r2SCAN+rVV10 gives polar orthorhombic (Pca21) HfO2 with Lu on 6.25% of the cation sites and compensating vacancies on 1.56% of the O sites (clamped to the polar phase's (001) plane at 0% biaxial strain, in its own lowest orientation, one quasi-random Hf30Lu2O63 cell) a mean Bader charge of Lu of 2.21 e, a mean Bader charge of Hf of 2.73 e and a mean Bader charge of O of -1.37 e.